r2SCAN+rVV10 run on cubic LaRh2 (111) deposited on hexagonal hafnium (0001) finished: work of interfacial separation = 3.35 J/m², smallest cross-interface atomic separation = 2.64 Å, work function difference (LaRh2 minus Hf) = -1.58 eV
r2SCAN+rVV10 run on R-3m KNdS2(0001) on I41/amd TbPO4(100) finished: work of interfacial separation = 0.212 J/m², smallest cross-interface atomic separation = 2.84 Å, interface dipole (ID) = -0.520 eV
r2SCAN+rVV10 run on cubic cesium auride (110) deposited on cubic barium stannate (110), lattice match 4 finished: work of interfacial separation = 0.996 J/m², smallest cross-interface atomic separation = 2.67 Å, interface dipole (ID) = -2.46 eV
r2SCAN+rVV10 run on F-43m ZnSe(110) on Fd-3m Ge(110) finished: work of interfacial separation = 1.53 J/m², smallest cross-interface atomic separation = 2.40 Å, interface dipole (ID) = -0.105 eV
r2SCAN+rVV10 run on orthorhombic palladium monosilicide (011) deposited on hexagonal ruthenium (10-10), lattice match 3 finished: work of interfacial separation = 3.87 J/m², smallest cross-interface atomic separation = 2.28 Å, work function difference (PdSi minus Ru) = -0.0614 eV
r2SCAN+rVV10 run on rhombohedral lithium cobalt oxide (0001) deposited on ferroelectric orthorhombic hafnium oxide (210) finished: work of interfacial separation = 1.82 J/m², smallest cross-interface atomic separation = 1.74 Å, interface dipole (ID) = -2.58 eV
r2SCAN+rVV10 run on hexagonal AuSn (10-10) deposited on orthorhombic calcium zirconate (010) (remark: this method failed a lab check: work of separation) finished: work of interfacial separation = 0.773 J/m²
r2SCAN+rVV10 run on cubic V3Sb (100) deposited on cubic yttrium antimonide (100) finished: work of interfacial separation = 1.62 J/m², smallest cross-interface atomic separation = 2.54 Å, work function difference (V3Sb minus YSb) = -0.620 eV
r2SCAN+rVV10 run on fcc copper (100) deposited on rhombohedral lithium niobate (11-20), lattice match 2 (remark: this method failed a lab check: work of separation) finished: work of interfacial separation = 0.899 J/m²
r2SCAN+rVV10 run on cubic Co2MnGa (100) deposited on fcc copper (100) finished: work of interfacial separation = 3.36 J/m², smallest cross-interface atomic separation = 2.34 Å, work function difference (Co2MnGa minus Cu) = -0.210 eV
r2SCAN+rVV10 run on Fm-3m Co2MnAl(110) on P21/m ZrTe3(001) finished: work of interfacial separation = 1.75 J/m², smallest cross-interface atomic separation = 2.49 Å, work function difference (Co2MnAl minus ZrTe3) = -0.153 eV
r2SCAN+rVV10 run on tetragonal TaRu (101) deposited on hexagonal chromium aluminum carbide (10-10) finished: work of interfacial separation = 3.26 J/m², smallest cross-interface atomic separation = 2.10 Å, work function difference (TaRu minus Cr2AlC) = 0.174 eV
r2SCAN+rVV10 run on orthorhombic scandium monosilicide (010) deposited on cubic indium antimonide (110) (remark: this method failed a lab check: work of separation) finished: work of interfacial separation = 1.10 J/m²
r2SCAN+rVV10 run on Ca-terminated orthorhombic perovskite-type calcium titanate (010) covered by copper (001) (remark: this method failed a lab check: a work of adhesion's change between two substrates) finished: work of separation (WoS) = 1.01 J/m², Wad (capped at 2γ_metal) = 1.01 J/m², equilibrium contact angle = 120 °
r2SCAN+rVV10 run on body-centered cubic lithium (111) deposited on cubic ScPt3 (111) finished: work of interfacial separation = 2.68 J/m², smallest cross-interface atomic separation = 2.53 Å, work function difference (Li minus ScPt3) = -2.04 eV
r2SCAN+rVV10 run on rhombohedral RbErS2 (10-14) deposited on cubic gallium arsenide (110), lattice match 3 finished: work of interfacial separation = 0.572 J/m², smallest cross-interface atomic separation = 2.39 Å, interface dipole (ID) = -1.64 eV
r2SCAN+rVV10 run on hexagonal Hf5Ge3 (10-11) deposited on cubic cobalt disilicide (110), lattice match 3 finished: work of interfacial separation = 3.36 J/m², smallest cross-interface atomic separation = 2.39 Å, work function difference (Hf5Ge3 minus CoSi2) = -1.34 eV
r2SCAN+rVV10 run on bcc chromium (110) deposited on cubic zinc selenide (110) (remark: this method failed a lab check: work of separation) finished: work of interfacial separation = 2.07 J/m²
r2SCAN+rVV10 run on hexagonal dysprosium (0001) deposited on cubic tin telluride (100), lattice match 2 (remark: this method failed a lab check: work of separation) finished: work of interfacial separation = 2.30 J/m²
r2SCAN+rVV10 run on I4/m Ti5Se4(110) on Fm-3m Cu(100), fit 4 finished: work of interfacial separation = 1.59 J/m², smallest cross-interface atomic separation = 2.40 Å, work function difference (Ti5Se4 minus Cu) = -1.07 eV
r2SCAN+rVV10 run on cubic zinc sulfide (100) deposited on orthorhombic gadolinium scandate (100), lattice match 2 finished: work of interfacial separation = 0.939 J/m², smallest cross-interface atomic separation = 1.95 Å, interface dipole (ID) = 1.06 eV
r2SCAN+rVV10 run on face-centered cubic palladium (100) deposited on tetragonal AgLaOS (102) (remark: this method failed a lab check: work of separation) finished: work of interfacial separation = 1.92 J/m²
r2SCAN+rVV10 run on monoclinic Hf2Te (100) deposited on orthorhombic FeAl6 (001) finished: work of interfacial separation = 1.93 J/m², smallest cross-interface atomic separation = 2.83 Å, work function difference (Hf2Te minus FeAl6) = -0.502 eV
r2SCAN+rVV10 run on R-3m KSmS2(10-14) on P63/mmc MoSe2(0001) finished: work of interfacial separation = 0.344 J/m², smallest cross-interface atomic separation = 3.45 Å, interface dipole (ID) = -0.162 eV
r2SCAN+rVV10 run on cubic iron (100) deposited on cubic lanthanum monotelluride (100) finished: work of interfacial separation = 1.51 J/m², smallest cross-interface atomic separation = 2.38 Å, work function difference (Fe minus LaTe) = 1.03 eV
r2SCAN+rVV10 run on hexagonal perovskite Ba5Ta4O15 (0001) deposited on hexagonal gallium nitride (11-20) finished: work of interfacial separation = 0.717 J/m², smallest cross-interface atomic separation = 2.04 Å, interface dipole (ID) = -2.69 eV
r2SCAN+rVV10 run on trigonal germanium dioxide (10-10) deposited on rhombohedral magnesium cyanamide (01-12) finished: work of interfacial separation = 1.23 J/m², smallest cross-interface atomic separation = 1.88 Å, interface dipole (ID) = 1.01 eV
r2SCAN+rVV10 run on trigonal calcium magnesium nitride (0001) deposited on monoclinic yttrium disilicate (010) finished: work of interfacial separation = 1.30 J/m², smallest cross-interface atomic separation = 2.02 Å, interface dipole (ID) = 0.337 eV
r2SCAN+rVV10 run on P-3m1 Sc2C(0001) on P-6m2 NbN(10-10) finished: work of interfacial separation = 3.67 J/m², smallest cross-interface atomic separation = 2.14 Å, work function difference (Sc2C minus NbN) = -1.39 eV
r2SCAN+rVV10 run on cubic zirconia (110) deposited on PuBr3-type dysprosium chloride (001) finished: work of interfacial separation = 0.392 J/m², smallest cross-interface atomic separation = 2.76 Å, interface dipole (ID) = 0.280 eV
r2SCAN+rVV10 run on orthorhombic nickel germanide (001) deposited on cubic cobalt monosilicide (110) finished: work of interfacial separation = 3.02 J/m², smallest cross-interface atomic separation = 2.21 Å, work function difference (NiGe minus CoSi) = -0.542 eV
r2SCAN+rVV10 run on silica (101) (P41212) deposited on rhombohedral MgPdF6 (0001) finished: work of interfacial separation = 2.34 J/m², smallest cross-interface atomic separation = 1.57 Å, interface dipole (ID) = 1.09 eV